| Compound | Method | Remark | Result |
|---|---|---|---|
| one Ti atom on free-standing pristine monolayer 1H-WSe2, at 2% biaxial tension | RPBE on r2SCAN+rVV10 geometries | not checked against measurements; assumes that the spin changes freely; at its deepest site the atom has taken the place of one W, which it pushed off | through-sheet diffusion barrier from the deepest site 1.41 eV |
| one V atom on suspended single-layer 1H-MoSe2 containing one Mo vacancy | HSE06+rVV10 on r2SCAN+rVV10 geometries | not checked against measurements; leaving the opening costs more | through-sheet diffusion barrier from the deepest site 5.53 eV |
| single N atom on free-standing graphene with a 5-7-7-5 (Stone-Wales) defect | RPBE-D3(0) on r2SCAN+rVV10 geometries | r2SCAN+rVV10 missed the one such barrier measured; bonds of the sheet break open; only between two bound sites, not for getting free; leaving the opening costs more; partly strain, at r2SCAN+rVV10's lattice constant | penetration barrier relative to the lowest-energy binding site 2.04 eV |